Formula, System, Method, Remark, Defect-induced band shift relative to the Fermi level in cation plane 1 [eV], Defect-induced band shift relative to the Fermi level in cation plane 2 [eV], Defect-induced band shift relative to the Fermi level in cation plane 3 [eV], Defect-induced band shift relative to the Fermi level in cation plane 4 [eV], Defect-induced band shift relative to the Fermi level in cation plane 5 [eV], Defect-induced band shift relative to the Fermi level in cation plane 6 [eV]
a shorted capacitor of polar (Pca21) Hf0.5Zr0.5O2 (001) between Mo(110) electrodes, "8 cation planes thick, ordered alloy, bcc Mo strained to fit the film, abrupt single-domain model, polarization counted from cubic fluorite, polarized from bottom to top, with one added O atom between cation planes 3 and 4 from the bottom, one per 79 Å², neutral cell, planes counted from the interface that the polarization points away from", r2SCAN+rVV10, not checked against measurements, 0.00, -0.05, -0.06, -0.08, -0.01, 0.00
shorted FeCAP made of (001)-oriented Pca21 ZrO2 and Ru(0001) electrodes, "8 cation planes thick, hcp Ru strained to fit the film, abrupt single-domain model, polarization counted from cubic fluorite, polarized from bottom to top, with one O moved from the film's outermost layer into the electrode at the top interface, one per 80 Å², neutral cell, planes counted from the interface that the polarization points away from", r2SCAN+rVV10, not checked against measurements; the electrode is strained by up to 5.5%, -0.06, -0.10, -0.14, -0.18, -0.23, -0.28
short-circuited TiN(111)/wz-Al0.67Sc0.33N(0001)/TiN(111) heterostructure with each electrode terminated by its Ti plane, "8 cation planes thick, ordered alloy with zigzag chains of the rarer cation, rock-salt TiN strained to fit the film, abrupt single-domain model, polarized from bottom to top, with one added N atom in the layer of cation plane 3 from the bottom, one per 55 Å², neutral cell, planes counted from the interface that the polarization points away from", r2SCAN+rVV10, not checked against measurements; the electrode is strained by up to 5.6%, 0.09, 0.40, 0.69, 0.46, 0.42, 0.29
"shorted ZrO2 FeCAP (Pca21 phase, (001) orientation) with RuAl(110) on both sides", "8 cation planes thick, CsCl-type RuAl strained to fit the film, abrupt single-domain model, polarization counted from cubic fluorite, polarized from bottom to top, with one O moved from the film's outermost layer into the electrode at the bottom interface, one per 80 Å², neutral cell, planes counted from the interface that the polarization points away from", r2SCAN+rVV10, not checked against measurements, -0.02, -0.08, -0.07, -0.05, -0.03, -0.02